First-principles data

| Crystal | Space group | Method | Result |
|---|---|---|---|
| NaCoZnH₆ | No. 149 | r2SCAN shifted to the HSE06 gap | zero-frequency electronic refractive index 1.91; optical dielectric constant 3.67; n at 589 nm 1.96; birefringence Δn at long wavelengths 0.222; Δn at 589 nm 0.250; V_d 27 |
| γ-zinc phosphate | No. 14 | r2SCAN shifted to the HSE06 gap | zero-frequency electronic refractive index 1.64; optical dielectric constant 2.70; n at 589 nm 1.66; birefringence Δn at long wavelengths 0.032; Δn at 589 nm 0.033; V_d 71 |
| Li₂PoO₃ | No. 67 | r2SCAN shifted to the HSE06 gap+SOC | zero-frequency electronic refractive index 1.93; optical dielectric constant 3.71; n at 589 nm 2.00; birefringence Δn at long wavelengths 0.353; Δn at 589 nm 0.428; V_d 17 |
| LiYCr₂O₈ | No. 119 | r2SCAN shifted to the HSE06 gap | zero-frequency electronic refractive index 2.13; optical dielectric constant 4.53; n at 589 nm 2.22; birefringence Δn at long wavelengths 0.121; Δn at 589 nm 0.130; V_d 15 |
| SrAl₄Se₇ | No. 31 | r2SCAN+rVV10 shifted to the HSE06 gap | zero-frequency electronic refractive index 2.32; optical dielectric constant 5.36; n at 589 nm 2.43; birefringence Δn at long wavelengths 0.043; Δn at 589 nm 0.050; V_d 16 |
| SrSbS₂I | No. 11 | r2SCAN+rVV10 shifted to the HSE06 gap | zero-frequency electronic refractive index 2.40; optical dielectric constant 5.74; n at 589 nm 2.64; birefringence Δn at long wavelengths 0.477; Δn at 589 nm 0.780; lowest photon energy with direct absorption coefficient α_dir ≥ 1 μm⁻¹ 2.80 eV |
| LaNiO2(O2) | P-1 | r2SCAN+U shifted to the HSE06 gap | zero-frequency electronic refractive index 2.22; optical dielectric constant 4.91; n at 589 nm 2.38; birefringence Δn at long wavelengths 0.372; Δn at 589 nm 0.551; lowest photon energy with direct absorption coefficient α_dir ≥ 1 μm⁻¹ 2.71 eV |
| Na₂UB₂O₇ | No. 15 | r2SCAN shifted to the HSE06 gap | zero-frequency electronic refractive index 1.73; optical dielectric constant 3.01; n at 589 nm 1.76; birefringence Δn at long wavelengths 0.096; Δn at 589 nm 0.096; V_d 36 |
| ZnInAlS₄ | No. 82 | r2SCAN shifted to the HSE06 gap | zero-frequency electronic refractive index 2.25; optical dielectric constant 5.07; n at 589 nm 2.35; birefringence Δn at long wavelengths 0.004; Δn at 589 nm 0.002; V_d 17 |
| Cs₄CePm₃S₈ | No. 166 | r2SCAN+rVV10 shifted to the HSE06 gap | zero-frequency electronic refractive index 2.02; optical dielectric constant 4.08; n at 589 nm 2.07; birefringence Δn at long wavelengths 0.061; Δn at 589 nm 0.070; lowest photon energy with direct absorption coefficient α_dir ≥ 1 μm⁻¹ 4.98 eV |
| GaTeF | Pnnm | r2SCAN+rVV10 shifted to the HSE06 gap | zero-frequency electronic refractive index 2.42; optical dielectric constant 5.86; n at 589 nm 2.59; birefringence Δn at long wavelengths 0.328; Δn at 589 nm 0.427; V_d 11 |
| HgGe2Br4 | Cm | r2SCAN+rVV10 shifted to the HSE06 gap | zero-frequency electronic refractive index 2.47; optical dielectric constant 6.09; n at 589 nm 2.83; birefringence Δn at long wavelengths 0.425; Δn at 589 nm 0.882; lowest photon energy with direct absorption coefficient α_dir ≥ 1 μm⁻¹ 2.40 eV |
| BaLaAgTe₃ | No. 11 | r2SCAN+rVV10 shifted to the HSE06 gap | zero-frequency electronic refractive index 2.70; optical dielectric constant 7.29; n at 589 nm 3.08; birefringence Δn at long wavelengths 0.058; Δn at 589 nm 0.096; lowest photon energy with direct absorption coefficient α_dir ≥ 1 μm⁻¹ 2.16 eV |
| Cs₂Tm₂HfS₆ | No. 12 | r2SCAN+rVV10 shifted to the HSE06 gap | zero-frequency electronic refractive index 2.21; optical dielectric constant 4.87; n at 589 nm 2.32; birefringence Δn at long wavelengths 0.115; Δn at 589 nm 0.154; V_d 13 |
| YAuTe₂ | No. 8 | r2SCAN+rVV10 shifted to the HSE06 gap | zero-frequency electronic refractive index 3.44; optical dielectric constant 11.8; n at 589 nm 4.37; birefringence Δn at long wavelengths 0.214; Δn at 589 nm 0.556; lowest photon energy with direct absorption coefficient α_dir ≥ 1 μm⁻¹ 1.35 eV |
| C₂₃H₁₆ | No. 2 | r2SCAN+rVV10 shifted to the HSE06 gap | zero-frequency electronic refractive index 1.92; optical dielectric constant 3.70; n at 589 nm 2.02; birefringence Δn at long wavelengths 0.436; Δn at 589 nm 0.533; V_d 12 |